Calculated properties

[r²SCAN] Ge in #227, As_Ge at the 90° Shockley partial, Burgers vector 1/6⟨112⟩, line along ⟨110⟩, glide plane (111), core structure: glide set, with the double-period reconstruction, one defect per 16.1 Å of line (remark: this method missed its lab check in Si): E_b to the dislocation (q = +1, E_b > 0 attractive) = 0.22 eV
[HSE06 ΔSCF on r2SCAN geometries] wurtzite AlN, N monovacancy neighboring a B atom occupying an Al lattice site, charge +1, atom: N with 1 B at 1.53 Å and 3 Al at 1.96 to 1.98 Å, 1.5 Å from the defect (remark: such values missed their lab check): ΔE_B(N 1s) relative to the perfect crystal = 1.29 eV
[r²SCAN] wurtzite AlN co-doped with In (8.33% of cation sites) and Lu (8.33% of cation sites), stress-free, one quasi-random Al40In4Lu4N48 cell (remark: not checked against measurements): a-axis length = 3.193 Å, cell length c = 5.086 Å
[r2SCAN ΔSCF on r2SCAN+rVV10 geometries] α-cristobalite SiO2(101) with 4.9 single silanols per nm², C atom (in a molecule with no bond to the surface; bonded to 2 H, N and C) of intact adsorbed (3-aminopropyl)triethoxysilane, coverage 0.61 per nm² (remark: not checked against measurements): core-level C 1s binding-energy shift (relative to C bonded to 2 H, N and C in gaseous APTES) = 0.55 eV, initial-state part of the C 1s shift (relative to C bonded to 2 H, N and C in gaseous APTES) = 1.10 eV, final-state (screening) part of the C 1s shift (relative to C bonded to 2 H, N and C in gaseous APTES) = -0.55 eV
[ωB97M-V/SMD//B3LYP-D4] breaking of the Si-O bond of Si(OCH3)2(CH2CH2CH3)-OCH3 by acid hydrolysis with H3O⁺ as the aqueous etchant, 3 further explicit waters, etchant at 1 mol/L, associative path (remark: this method missed its lab check; probably too high, as the hydronium must stay beside the bond): gas-phase ΔE_el part of the activation Gibbs energy at 25 °C = -53.4 kJ mol⁻¹, implicit solvation term in ΔG‡ (25 °C) = 62.1 kJ mol⁻¹, zero-point correction to the Gibbs free energy barrier at 25 °C = 14.7 kJ mol⁻¹, thermal enthalpy part of the Gibbs energy barrier at 25 °C = -3.4 kJ mol⁻¹, −TΔS contribution to ΔG‡ at 25 °C = 63.0 kJ mol⁻¹
[HSE06 on r2SCAN geometries] zinc-blende SiC (3C, F-43m) with 3.12% Ga substitution on the Si sublattice (1.5×10²¹ dopants/cm³), periodic array of neutral dopants, at the undoped r2SCAN lattice, no spin-orbit coupling (remark: not checked against measurements): doped-to-undoped band velocity ratio at the Fermi surface, corrected for supercell band folding = 0.97, Bloch character of the unfolded band at the Fermi energy = 78 %, Ga character of the band at the Fermi surface = 5.8 %, replaced-atom character of the undoped band at the Fermi surface = 0.9 %
[HSE06-D3(BJ) on r2SCAN+rVV10 geometries] 1L H-MoSTe (S-Mo-Te, S side down) on 1L WSe2 in the AbA CaC configuration, sites lettered from the bottom, anions in capitals, strained to a common lattice (remark: not checked against measurements; sensitive to the layer spacing, which this method didn't relax): ΔE_tot w.r.t. AbA BcB stacking = 14.61 meV per unit cell
[rev-vdW-DF2] C–H activation step 1,3-CHD(ad) → c-CH2CHCHCHCHCH(ad) + H(ad) on rhodium (111), chd: 1,3-cyclohexadiene (remark: this method missed its lab check; the saddle is mainly another motion than the bond's breaking): E_TS − E_IS, with the adsorbed reactant as initial state = 0.29 eV, TS energy vs. gas-phase reactant = -2.11 eV
[scalar-relativistic Hartree-Fock] an isolated pair of neutral Cd and Au atoms, lowest electronic state found, relative to the separate atoms (remark: not checked against measurements): potential energy of interaction with the atoms 0.4 Å apart = 8363.3 eV, potential energy of interaction with the atoms 0.45 Å apart = 5824.0 eV, potential energy of interaction with the atoms 0.5 Å apart = 4187.0 eV, potential energy of interaction with the atoms 0.6 Å apart = 2324.1 eV, potential energy of interaction with the atoms 0.7 Å apart = 1340.7 eV, potential energy of interaction with the atoms 0.8 Å apart = 792.5 eV
[one-shot HSE06 on r2SCAN+rVV10 orbitals and geometries] isolated slab with 8 metal-atom layers built from bulk P42/nmc Hf0.5Zr0.5O2 in the (100) orientation, indexed on a 3.6 × 3.6 × 5.2 Å cell, Hf and Zr in alternate planes, with 4 H2O taken up on each face per 37 Å² cell (remark: the same calculation in r2SCAN+rVV10 missed its lab check): γ_surf (mean of both faces, relative to the crystal and free H2O at 0 K) = -0.38 J/m²
[LDA] Al0.75Sc0.25N (wurtzite), La content 2.08% of cation sites, stress-free, one quasi-random Al35Sc12LaN48 cell (remark: the same calculation in r2SCAN+rVV10 missed its lab check): k_t^2 = 18.2 %
[PBE0-D3(BJ)//ωB97X-D3(BJ)] gaseous Se(OH)2, name: dihydroxoselenium (remark: not checked against measurements): ionization energy without geometry relaxation = 9.10 eV, adiabatic ionisation energy = 8.67 eV, adiabatic EA = 0.72 eV, E(neutral) − E(anion) at the anion's equilibrium geometry = 2.60 eV
[HSE06] beta-Si3N4 in P63/m, vacancy of N next to interstitial H, in its lowest form at each charge (remark: not checked against measurements): hydrostatic strain-induced shift in formation energy for charge state q = +2 at ΔV/V = -1.5%, with E_F at the valence band maximum = 70 meV, hydrostatic strain-induced shift in formation energy for charge state q = +2 at ΔV/V = +1.5%, with E_F at the valence band maximum = -82 meV, ΔE_form (-2% biaxial strain, (001) plane, q = +2, E_F at VBM) = 218 meV, ΔE_form (-1% strain, uniaxial stress ∥ [100], q = +2, E_F at VBM, most stable orientation) = 15 meV, ΔE_form (+1% strain, uniaxial stress ∥ [100], q = +2, E_F at VBM, most stable orientation) = -63 meV
[PBE0-D3(BJ) on r2SCAN+rVV10 geometries] silicon-rich hydrogenated amorphous silicon nitride (SiN:H) with 13% H (modelled as Si52N56H16), reaction Si-Si + HF → Si-F + H-Si of one molecule with one Si-Si bond, mean over 3 typical bonds (remark: the same calculation in r2SCAN+rVV10 missed its lab check on reaction energies; the glass is a bond-switching model; many such bonds gave no path): E(product) − E(empty glass) − E(free molecule) = -0.79 eV
[HSE06 ΔSCF] Si3N4 on the polar faces of GaN, N atom (bonded to 2 Si at 1.74 to 1.75 Å and 1 Ga at 1.92 Å; 3.0 Å from the defect's centre; 1.1 Å into the amorphous Si3N4 from the interface at the Ga face (0001) of GaN) at an N vacancy (charge 0; spin moment 1 μB; 1.4 Å into the GaN from the interface at the Ga face (0001) of GaN) in a stack (remark: atoms' shifts narrowly missed their lab check; one small model of the interface; the mean of any spin-split line): N 1s chemical shift relative to the same atom in the absence of the defect = -0.07 eV
[HSE06] monoclinic HfO2 in #14, Au atom occupying a Hf lattice site, net spin 1 μB at charge +2 and 0 μB at charge +1 (remark: such values missed their lab check): effective phonon energy ħΩ in charge state +2, along the +2/+1 configuration coordinate = 27 meV, structural relaxation energy of the q = +1 state from the atomic positions of the q = +2 state = 1.18 eV, Huang–Rhys factor for lattice relaxation after the charge-state change +2 → +1, evaluated in charge state +1 = 34, effective phonon energy ħΩ in charge state +1, along the +2/+1 configuration coordinate = 30 meV, emission linewidth at 0 K for electron capture by the +2 charge state = 0.53 eV